First-principles data

Formula & Space group & Method & Remark & Result \\
\hline
Mn2RuSn & F-43m & DFT-PBEsol & doubtful & ΔE$_f$ 0.02 eV atom⁻¹ \\
MgAg$_2$SnSe$_4$ & I-42m & DFT-PBEsol & - & Hill-averaged shear modulus G$_H$ 12.73 GPa; Young's modulus E in the Hill approximation 35.29 GPa; elastic modulus C$_{11}$ 59.99 GPa; elastic modulus C$_{12}$ 47.67 GPa \\